Computed values

1. the reaction BH3* → BH2* + H* on Rh(211) precovered with 1.7 hfac per nm², 1.78 nm² cell, hfac: hexafluoroacetylacetonate: harmonic transition-state theory on rev-vdW-DF2 (remark: this method missed its lab check on clean surfaces' barriers; the layer has a lower arrangement that the search missed; the search may have missed a lower arrangement of the layer) 200 °C forward rate constant, log10(k/s⁻¹) 11.5, 300 °C forward rate constant, log10(k/s⁻¹) 12.0, 400 °C forward rate constant, log10(k/s⁻¹) 12.3, log10 of the reverse rate coefficient in s⁻¹ per surface site at 300 °C, for unit coverages of the reacting species 7.6
2. OH⁻ attack on the Si-O bond of the cluster Si(OH)3-OC2H5 representing deposited SiO2, aqueous phase, 3 further explicit waters, etchant at 1 mol/L, associative path: DLPNO-CCSD(T)/CBS//B3LYP-D4 plus ωB97M-V/SMD solvation (remark: this method missed its lab check) Gibbs free energy of the reactant complex relative to the separated reactants at 25 °C -8.2 kJ mol⁻¹, ΔG_TS1 relative to the sum of the isolated reactants (Si–O bond making, T = 25 °C) 43.3 kJ mol⁻¹, ΔG(INT) vs. separated reactants (adduct, 25 °C) 11.8 kJ mol⁻¹, relative free energy of TS2 at 25 °C (Si-O cleavage, separated reactants taken as zero) 38.3 kJ mol⁻¹, G(product complex) − G(separated reactants) at 25 °C -11.9 kJ mol⁻¹
3. gas-phase dissociative electron attachment e⁻ + MgCp(vinyl) → Mg(vinyl)⁻ + Cp: B2GP-PLYP-D3(BJ)//ωB97X-D3(BJ) (remark: not checked against measurements) reaction threshold energy from thermochemistry at 0 K 2.74 eV
4. H_O-doped cubic SrTiO3 (Pm-3m) at 2.08% O-site occupancy (1.0×10^21 cm^-3), periodic array of neutral dopants, at the undoped r2SCAN lattice: DFT-r2SCAN (remark: the same calculation in HSE06 missed its lab check) [m_opt(SOC) − m_opt(no SOC)]/m_opt(no SOC) for the rigid-band pristine host with the same number of electrons 1 %